DFT results

Calculations on a neutral Ni-on-Ti antisite (next to 5 Ge) in Ti4NbNi3Ge4 [Pm] (24-atom cell, from the pure elements) with r2SCAN meta-GGA yield a formation energy E_f of 1.76 eV.

Calculations on a neutral Zr-on-Bi antisite in Zr10In3Bi3 [P-62m] (32-atom cell, from the pure elements) with PET-OMat-S (machine-learned potential) yield a formation energy E_f of 1.30 eV.

With r²SCAN-L, we obtain for a neutral v(Sc) center (site 2 of 3) in tetragonal Sc₅AuAl₄ [No. 123] (40-atom supercell, elemental reference states) (remark: doubtful: it includes the strain energy of another functional's geometry) a formation energy E_f of 1.20 eV.

With DFT (PBEsol), we obtain for a neutral Hᵢ center in triclinic Nb₃WO₆ [No. 1] (30-atom supercell, elemental reference states) (remark: doubtful: it relaxed to a cell whose proportions differ from the given one's by over 8%) a formation energy E_f of 0.60 eV.

Calculations on a neutral Cu interstitial in BaSrGa4O8 [Imm2] (28-atom cell, from the pure elements) with PBEsol+D3(BJ) (remark: doubtful: it includes the strain energy of another functional's geometry) yield a formation energy E_f of 2.52 eV.

Calculations on a neutral Sr vacancy (site 1 of 2) in Sr3GeSe4 [Pmn21] (32-atom cell, from the pure elements) with SevenNet-0 (machine-learned potential) yield a formation energy E_f of 4.19 eV.

Calculations on a neutral v(Fe) center (site 2 of 4) in cubic Fe₁₃Si₃ [No. 221] (iron-rich, 32 atoms/cell) with SOGGA (remark: doubtful: it includes the strain energy of another functional's geometry) yield a formation energy E_f of 2.70 eV.

Calculations on a neutral v(Ba) center (next to 6 Se) in trigonal Ba₃Se₂Po [No. 164] (24-atom supercell, elemental reference states) with DFT (PBEsol) yield a formation energy E_f of 6.02 eV.

Calculations on a neutral Va(V) center in tetragonal Zr₂VPt [No. 123] (32-atom supercell, elemental reference states) with r2SCAN meta-GGA (remark: doubtful: the cells may be in different spin or electronic states, so their differences needn't come from the stated change) yield a formation energy E_f of -0.59 eV.

With PET-MAD-S 1.6 (machine-learned potential), we obtain for a neutral B interstitial in HfTiMo2N2 [Pm] (24-atom cell, from the pure elements) a formation energy E_f of 0.16 eV.

Calculations on a neutral Pd vacancy in Ta2PdSe6 [C2/m] (45-atom cell, from the pure elements) with vdW-DF-C09 (remark: doubtful: it includes the strain energy of another functional's geometry) yield a formation energy E_f of 2.00 eV.

Calculations on a neutral Liᵢ center in elpasolite Rb₂NaInF₆ (30-atom supercell, elemental reference states) with r2SCAN meta-GGA (remark: doubtful: a missing or small moment may come from starting with too little spin, or none) yield a formation energy E_f of 0.81 eV.